Within RPBE ΔSCF on r2SCAN+rVV10 geometries, a C atom (in C14H17Ru; bonded to H, 2 C and Ru; one of 4 alike) of reacted Ru(EtCp)2 (split into C14H17Ru (on Ir) and H (on Ir)) on clean (111) surface of iridium (adsorbate coverage of 0.98 per nm²) (remark: its lab check passed, but had no case like this; other products may be lower; a charge-transfer final state, so the main line may lie higher) is found to have a core-level C 1s binding energy (from the Fermi level, calibrated to one measured line) of 284.54 eV. A C atom (in C4H13N2OSn; bonded to 3 H and N; one of 4 alike) of the adsorbed product of the step O-Sn(NMe2)3* + H2O → O-Sn(NMe2)2(OH)* + HNMe2 (earlier: Sn(NMe2)4 binds at O-H and loses NMe2 as HNMe2) on hydroxylated α-cristobalite SiO2(101) (single silanols, 4.9 OH/nm²) (adsorbate coverage of 0.61 per nm²) was studied in PBEsol ΔSCF on r2SCAN+rVV10 geometries (remark: its lab check passed, but had no case like this; the product may have lower forms), where its core-level C 1s binding energy (from the vacuum level of the adsorbate-free surface, calibrated to one measured line) equals 291.18 eV. A C atom (bonded to 3 H and N; one of 8 alike) of intact adsorbed Zr(NMe2)4 on hydroxylated α-Al2O3(0001), with 15.3 bridging OH per nm² (coverage 0.73 per nm²) was studied in r2SCAN ΔSCF on r2SCAN+rVV10 geometries (remark: its lab check passed, but had no case like this), where its core-level C 1s binding energy (from the vacuum level of the adsorbate-free surface, calibrated to one measured line) equals 289.68 eV. A C atom (bonded to 3 H and C; one of 3 alike) of intact adsorbed GaEt3 on β-Si3N4(0001) slab terminated by 6.0 NH2 and 6.0 NH per square nanometer of surface (adsorbate coverage of 0.67 per nm²) was studied in HSE06 ΔSCF on r2SCAN+rVV10 geometries (remark: its lab check passed, but had no case like this), where its core-level C 1s binding energy (from the vacuum level of the adsorbate-free surface, calibrated to one measured line) equals 288.44 eV. A C atom (bonded to 2 H and 2 C; C-C 1.50 to 1.53 Å; one of 2 alike) of gaseous cyclohexene (isolated gas-phase molecule) was studied in PBEsol ΔSCF on r2SCAN+rVV10 geometries, where its core-level C 1s binding energy (from the vacuum level, calibrated to one measured line) equals 290.56 eV and its core-level C 1s binding-energy shift (relative to C bonded to 4 H in gaseous CH4) equals -0.28 eV. A C atom (bonded to 3 H and C) of intact adsorbed HexSH on hydroxylated m-HfO2(-111) with terminal and bridging OH coverages of 2.3 and 2.3 nm⁻² (adsorbate coverage of 0.76 per nm²) was studied in r2SCAN ΔSCF on r2SCAN+rVV10 geometries (remark: its lab check passed, but had no case like this), where its core-level C 1s binding energy (from the vacuum level of the adsorbate-free surface, calibrated to one measured line) equals 289.69 eV. Within r2SCAN ΔSCF on r2SCAN+rVV10 geometries, a C atom (bonded to 2 H, C and Al; C-C 1.53 Å, C-Al 1.96 Å) of intact adsorbed AlEt3 on bare amorphous InGaZnO4 (coverage 0.86 per nm²) (remark: its lab check passed, but had no case like this; one small patch, and a learned potential made the glass; at best metastable, as a reacted form is lower) is found to have a core-level C 1s binding energy (from the vacuum level of the adsorbate-free surface, calibrated to one measured line) of 289.14 eV. A C atom (bonded to 3 H and N; one of 2 alike) of intact adsorbed SiMe3(NMe2) on clean (0001) surface of cobalt (adsorbate coverage of 1.19 per nm²) was studied in r2SCAN ΔSCF on r2SCAN+rVV10 geometries (remark: its lab check passed, but had no case like this), where its core-level C 1s binding energy (from the Fermi level, calibrated to one measured line) equals 285.53 eV.